Q: What does HSE06 ΔSCF on r2SCAN+rVV10 geometries give for an N atom (bonded to 2 C and Ti, and to Zr of the surface; N-C 1.47 Å, N-Ti 2.00 Å, N-surface Zr 2.44 Å) of intact adsorbed Ti(NMe2)4 on hydroxylated monoclinic ZrO2(-111), with 4.5 bridging OH per nm² (coverage 0.75 per nm²) (remark: not checked against measurements; a bond of the surface opens)?
A: The core-level N 1s binding-energy shift (relative to N bonded to 2 C and Ti in gaseous Ti(NMe2)4) is 0.07 eV.

Task: estimate the LAK on r2SCAN geometries result for an O atom (bonded to 2 In and 1 Ga; to 2 In and 2 Ga without the defect; 2.44 Å from the defect) at an O vacancy holding two H (charge 0; as two H on metals; the missing O was bonded to 2 In and 2 Ga; nearest metals Ga at 2.2 Å, In at 2.3 Å, In at 2.4 Å, Ga at 2.5 Å and In at 3.4 Å) in In-Ga-Zn oxide (amorphous, 2:3:1 metal atomic ratio) (remark: such values missed their lab check; a learned potential made the glass; the sign means little, as η is near 1).
Answer: quadrupole coupling C_Q of ¹⁷O -3.44 MHz

Task: estimate the PBEsol ΔSCF on r2SCAN+rVV10 geometries result for a C atom (in C4H9O; bonded to O and 3 C) of reacted Hf(OtBu)4 (split into C12H27HfO3 (on O) and C4H9O (on Mo)) on O-covered Mo(110) (0.50 ML, threefold sites, 2×1) (adsorption density 0.55 nm⁻²) (remark: not checked against measurements; other products may be lower).
Answer: core-level C 1s binding-energy shift (relative to C bonded to O and 3 C in gaseous Hf(OtBu)4, after adding the adsorbate-free surface's work function) -0.61 eV

Task: estimate the G0W0@r2SCAN + r2SCAN+rVV10 relaxation energies result for Bi replacing S (Bi_S) in wurtzite cadmium sulfide (remark: spin-orbit coupling matters here, and is left out; not converged with the cell's size; not checked against measurements).
Answer: transition level above valence band (0/-1) 1.68 eV

Q: What does r2SCAN+rVV10 give for the reaction 1/2 F2(g) → F(surface) on initially bare Ru(10-10), after adsorbing 8.7 F per nm² (0.92 nm² cell) (remark: this method missed its lab check; its electronic state is in doubt; r2SCAN+rVV10's magnetism here may be an artefact)?
A: The mean reaction energy (from zero up to this coverage) is -3.39 eV and the mean reaction energy (from 6.5 per nm² up to this coverage) is -3.17 eV.

Q: What does DFT-HSE06 give for In_P near the Al2O3/InP(001) interface with In termination of the InP (1.1 Å into the InP from interface 2, the lower cation-terminated (001) face of InP against Al2O3, at a site bonded to 4 In) (remark: one site in one model)?
A: The net spin moment (charge state +3) is 1 μB, the length of the In atom's shortest bond, to O (charge state +3) is 2.135 Å, the intrinsic atomic orbital (IAO) charge of the In atom (charge state +3) is 0.58 e and the largest Hirshfeld spin of one atom, on In (charge state +3) is 0.20 μB.

Q: What does r2SCAN+rVV10//rev-vdW-DF2 give for Ti(CH3)Cl3 adsorbed on Al-terminated γ-TiAl(110) precovered with 8.8 Cl per nm² (1.37 nm² cell) (remark: the same calculation in rev-vdW-DF2 missed its lab check on clean surfaces; the surface itself rearranges; the layer rearranges into a lower form than its reference; an adsorbed state may be short-lived; the search may have missed a lower arrangement of the layer; may include a further rebuilding of the surface; the layer is metastable; the slab's lower magnetic state isn't used)?
A: The adsorption energy (negative if bound) is -0.46 eV.

Q: What does r2SCAN ΔSCF on r2SCAN+rVV10 geometries give for a surface Ir atom (bonded to H and 9 Ir; 1.2 Å below the adsorbate-free surface's top heavy atom) beside reacted SiH3(NEt2) (split into C4H11NSi (on Ir and O), OH (with O from the slab, with no bond to the surface) and H (on Ir)) on Ir(111) surface with a 1/4 ML (2×2) oxygen overlayer in fcc hollow sites (adsorption density 0.98 nm⁻²) (remark: its lab check passed, but had no case like this; other products may be lower)?
A: The core-level Ir 4f7/2 binding energy (from the Fermi level, calibrated to one measured line) is 60.45 eV, the core-level Ir 4f7/2 binding-energy shift (relative to the substrate's own line) is -0.36 eV, the initial-state part of the Ir 4f7/2 shift (relative to the substrate's own line) is -0.52 eV and the final-state (screening) part of the Ir 4f7/2 shift (relative to the substrate's own line) is 0.16 eV.

Task: estimate the r2SCAN+rVV10 result for the reaction O-H* + MgCp2 → O-Mg(C5H5)* + CpH (first ligand exchange) on a-SiO2 slab with a surface OH concentration of 4.1 per nm² (cell area 1.45 nm²) (remark: not checked against measurements; a ligand has slipped in that state; one patch of a glass that a learned potential made; the reference surface relaxed to a lower form).
Answer: adsorption energy before reaction (negative if bound) -1.14 eV

Task: estimate the HISS result for interstitial molecular O2 in amorphous In-Ga-Zn-O with In:Ga:Zn of 3:1:2 (site bordering a void, where at charge 0 it is a triplet O2 molecule with two O–Zn bonds, 2.27 Å and 2.13 Å) (remark: a learned potential made the glass; not checked against measurements, and a related check on crystals missed; one site in one model; includes a lasting rearrangement of the glass).
Answer: transition level below conduction band (-1/-2) 0.68 eV

Task: estimate the DFT-HSE06 result for Mg replacing In (Mg_In) in bixbyite indium oxide (Ia-3) (In site surrounded by 6 O atoms averaging 2.19 Å away, m_tot(q = 0) = 1 μB, m_tot(q = -1) = 0 μB, q = -1 not in its ground-state configuration) (remark: the same atoms are lower as another defect; such values missed their lab check).
Answer: effective phonon energy (charge 0, along the 0/-1 configuration coordinate) 30 meV, relaxation energy (charge -1, from the geometry of charge 0) 1.42 eV, Huang Rhys factor (charge -1, from the geometry of charge 0) 33 and effective phonon energy (charge -1, along the 0/-1 configuration coordinate) 41 meV

Task: estimate the rev-vdW-DF2 result for the elementary step Ni(CH2CHCH2)2* → Ni(CH2CHCH2)(CH2CHCH)* + H* on the Si termination of NiSi2(111) at 15.6 nm⁻² Ni precoverage (supercell area of 1.15 nm²) (remark: the barrier may be too low, as DFT didn't follow the whole path).
Answer: C-H distance in the transition state (breaking bond) 1.64 Å, magnitude of the transition state's imaginary frequency (rigid slab) 868 cm-1, net Bader charge on the adsorbate in the transition state -0.26 e and zero-point correction to the forward barrier -0.13 eV

Task: estimate the RPBE-D3(0) on r2SCAN+rVV10 geometries result for one Cl2 molecule on free-standing graphene with a six-atom hole (one ring) (remark: r2SCAN+rVV10 missed its lab check on the few such cases measured; one such state, which may not be the lowest).
Answer: energy relative to the free gas (dissociated and chemisorbed) -5.11 eV

Task: estimate the rev-vdW-DF2 result for a single antimony adatom on 4H-SiC(0001) bearing one H on each top Si atom (unreacted adsorbed state) (remark: the same calculation in r2SCAN+rVV10 missed its lab check; rests on an intact structure that is metastable against reacting with the surface).
Answer: binding energy against the free atom (positive if bound) 0.16 eV

Q: What does HSE06 on r2SCAN geometries give for InGaZnO4 in the R3m structure with 11.1% Sb occupancy of the Zn positions (dopant density 1.4×10²¹ cm⁻³) (Ga/Zn layer-ordered crystal, periodic neutral dopants on Cs sites, pristine r2SCAN cell, no SOC) (remark: this method missed its lab check; another form is close in energy, and other methods may prefer it)?
A: The Fermi level above the valence band edge is 4.443 eV, the rise of the absorption edge is 1.460 eV, the optical effective mass of the electrons is 0.488 m_e and the unscreened plasma energy is 1.96 eV.

Q: What does harmonic transition-state theory on optB88-vdW//rev-vdW-DF2 give for AlH(CH3)2I* → Al(CH3)2I* + H*, Al/Cu-terminated η2-CuAl(001), axes b < c < a (remark: the same calculation in rev-vdW-DF2 missed its lab check on barriers; the barrier may be too low, as DFT didn't follow the whole path)?
A: The log10 of the forward rate constant in s⁻¹ (200 °C) is 2.1, the log10 of the forward rate constant in s⁻¹ (300 °C) is 3.8, the log10 of the forward rate constant in s⁻¹ (400 °C) is 5.1 and the log10 of the backward rate constant in s⁻¹ (300 °C, per site at unit coverages) is 4.7.

Task: estimate the r2SCAN with half a core hole result for an O atom (neighbours Ga at 1.81 Å (which has 4 O), Zn at 1.94 Å (4 O), In at 2.01 Å (5 O)) in In-Ga-Zn oxide (amorphous, 1:4:1 metal atomic ratio) (pristine structure from quench run 3, 1 eV line broadening, absolute energy scale set by the measured peak of ZnO) (remark: such values missed their lab check; a learned potential made the glass).
Answer: onset of the O K-edge absorption (where the cross-section reaches 0.25 Mb) 531.92 eV, centroid of the O K-edge absorption (over 528 to 548 eV) 539.18 eV, peak energy of the O K-edge absorption (1st of 2 peaks) 536.0 eV and peak energy of the O K-edge absorption (2nd of 2 peaks) 539.4 eV

Task: estimate the r2SCAN+rVV10//rev-vdW-DF2 result for CH3CH* → CH2CH* + H* on the Al-terminated D0₂₃ ZrAl3(110) surface (remark: not checked against measurements).
Answer: reaction energy (each species adsorbed separately) 0.46 eV

Task: estimate the r2SCAN+rVV10 result for a free-standing (110) film of 10 cation layers cut from zinc blende (F-43m) ZnO (2×2 slab supercell, top and bottom each binding 3 HF per 58 Å² cell, (hkl) in the 4.5 × 4.5 × 4.5 Å setting) (remark: not checked against measurements).
Answer: mean cation Bader charge in cation layer 1 (counted from the surface, mean of both faces) 1.35 e, mean cation Bader charge in cation layer 2 (counted from the surface, mean of both faces) 1.27 e, mean cation Bader charge in cation layer 3 (counted from the surface, mean of both faces) 1.26 e, mean cation Bader charge in cation layer 4 (counted from the surface, mean of both faces) 1.26 e and mean cation Bader charge in cation layer 5 (counted from the surface, mean of both faces) 1.26 e

Task: estimate the HSE06 ΔSCF on r2SCAN geometries result for the N-Cu pair (N_O–Cu_i) in monoclinic hafnium oxide (charge +2, on the O site with 3 Hf at 2.04 to 2.14 Å, atom: N with 1 Cu at 1.84 Å and 3 Hf at 2.15 to 2.20 Å, part of the defect) (remark: such values missed their lab check).
Answer: core-level N 1s binding-energy shift (relative to N on O's site at charge -1) 1.66 eV

Q: What does rev-vdW-DF2 give for the band of the bend of OH bonded to Ga and In (mixed with the bend of OH bonded to two Zn; the 3rd highest in wavenumber of 3 such; one mode per cell) at the reacting site before the step O-H* + O-AlMe2* → (O)2AlMe* + CH4 (earlier: AlMe3 monomer binds at O-H and loses Me as CH4) on amorphous InGaZnO4 slab bearing 6.9 OH per square nanometer of surface (1.2 nm² surface cell) (remark: such values missed their lab check in r2SCAN+rVV10; one small patch, and a learned potential made the glass)?
A: The harmonic wavenumber is 727 cm-1.

Q: What does CCSD(T)//ωB97X-D3(BJ) give for the gas-phase ion-pair formation e⁻ + BMe(NMe2)2 → B(NMe2)2⁺ + CH3⁻ + e⁻ (remark: not checked against measurements)?
A: The thermochemical threshold energy at 0 K is 9.14 eV.

Q: What does r2SCAN on r2SCAN+rVV10 geometries give for an O atom (bonded to C and Si, and to Cu of the surface; one of 2 alike) of intact adsorbed SiMe(OMe)3 on bare Cu(111) (coverage 1.14 per nm²)?
A: The Bader charge of O (ground state) is -1.38 e.

Q: What does ωB97X-D3(BJ) give for the encounter complex in the gas-phase protolytic reaction of W(NH2)3Cl2 with NH3 yielding W(NH2)4Cl and HCl (in the doublet electronic state)?
A: The W-Cl distance (bond that the reaction breaks) is 2.36 Å, the W-Cl Mayer bond order (bond that the reaction breaks) is 0.95, the H-N distance (bond that the reaction breaks) is 1.01 Å, the H-N Mayer bond order (bond that the reaction breaks) is 0.96, the W-N distance (bond that the reaction forms) is 2.35 Å and the W-N Mayer bond order (bond that the reaction forms) is 0.39.

Task: estimate the unimolecular rate theory on CCSD(T)//PBE0-D3(BJ) result for gaseous CH3C(CH2)CH3 (at 10 Pa with 100 Pa N2 as the bath gas) (remark: the same calculation in ωB97M-V missed its lab check on main-group rates; faster routes may be missing).
Answer: log10 of an upper bound on the total one-step unimolecular decomposition rate in s⁻¹ (100 °C) -34.9, log10 of an upper bound on the total one-step unimolecular decomposition rate in s⁻¹ (200 °C) -23.9, log10 of an upper bound on the total one-step unimolecular decomposition rate in s⁻¹ (300 °C) -16.7 and log10 of an upper bound on the total one-step unimolecular decomposition rate in s⁻¹ (400 °C) -11.7

Task: estimate the ωB97M-V/C-PCM//B3LYP-D4 result for Y–O bond cleavage by HCl in the yttrium silicate cluster model Y(OH)2(H2O)-OSi(OH)3 in aqueous solution (1 M pre-complexed etchant, +3 explicit H2O, new metal-ligand bond forms first) (remark: this method missed its lab check; the metal has fewer neighbors than in many solids, so may react far more easily than its film; the metal may hold too few waters; ωB97M-V's barriers on metals are below measured ones; forms with a further bridge, which can be much lower, were left out).
Answer: Gibbs energy barrier at 25 °C (largest rise from the reactants or any minimum reached first) 36.7 kJ/mol and log10 of the Eyring rate per bond in s⁻¹ (25 °C, 1 mol/L of preassociated etchant) 6.4

Q: What does DD-PBE0 on HSE06 geometries give for Cd on Al's site in wurtzite AlN (P63mc) (charge +1, spin 1, about C1 symmetry)?
A: The net spin on all the Al atoms is 0.00 electrons, the net spin on all the Cd atoms is 0.10 electrons and the net spin on all the N atoms is 1.90 electrons.

Task: estimate the r2SCAN+rVV10//rev-vdW-DF2 result for SiCl4 adsorbed on Si-terminated CoSi2(111) precovered with 3.4 ethylcyclopentadienyl (EtCp) per nm² (supercell area of 1.49 nm²) (remark: the same calculation in rev-vdW-DF2 missed its lab check on clean surfaces; the layer has a lower arrangement that the search missed).
Answer: adsorption energy (negative if bound) -0.39 eV

Q: What does PBEsol on HSE06 geometries give for Mn on Ti's site in rutile TiO2 (P42/mnm) (charge -2, spin 5/2, about D2h symmetry, nucleus: O with 2 Ti at 1.85 to 1.88 Å and 1 Mn at 2.11 Å, 2.11 Å from the atom with the most spin, mean of 4 alike)?
A: The isotropic ¹⁷O hyperfine coupling a is -6.12 MHz, the axial ¹⁷O hyperfine coupling b (A∥ = a + 2b) is -0.69 MHz, the quadrupole coupling eQVzz/h of ¹⁷O is 1.10 MHz and the net spin on the atom (in its Voronoi cell) is 0.045 electrons.

Q: What does DFT-r2SCAN give for the recoil ejection of GeBr from the surface of clean Ge(100)-p(2×2) buckled-dimer surface after addition of 6.3 Br atoms per nm² (center-of-mass impulse on GeBr along the outward normal, with its Ge atom 2.18 Å below the highest atom and 3 Ge-Ge bonds to the substrate, cell area 1.28 nm², T = 0 K)?
A: The mean length of its Ge-Ge bonds to the surface (before the kick) is 2.47 Å, the Ge-Br bond length within the group (before the kick) is 2.31 Å and the total Bader charge of the group (before the kick) is -0.01 e.

Q: What does harmonic transition-state theory on RPBE//rev-vdW-DF2 give for dissociation of adsorbed O2 into 2 adsorbed O atoms on Rh(211) at an O precoverage of 7.5 nm⁻² (supercell area of 1.07 nm²) (remark: an adsorbed state may be short-lived; the layer rearranges into a higher form than its reference, and a lower one may exist; no saddle, as the path falls straight to the products)?
A: The log10 of the forward rate constant in s⁻¹ (200 °C) is 8.8, the log10 of the forward rate constant in s⁻¹ (300 °C) is 9.4 and the log10 of the forward rate constant in s⁻¹ (400 °C) is 9.9.

Q: What does DFT-r2SCAN give for the Ti-vacancy pair (Ti_Ga–V_Ga) in beta-gallium oxide (C2/m) (minimum-energy configuration at every charge state) (remark: not checked against measurements)?
A: The relaxation volume (charge -2, Fermi level at the valence band top) is 2.9 Å³, the relaxation volume (charge -2, Fermi level at the conduction band bottom) is -11.5 Å³, the slope of the formation energy with tensile biaxial strain in the (001) plane (charge -2, Fermi level at the valence band top) is 38 meV/% and the slope of the formation energy with tensile strain under uniaxial stress along [100] (charge -2, Fermi level at the valence band top) is -85 meV/%.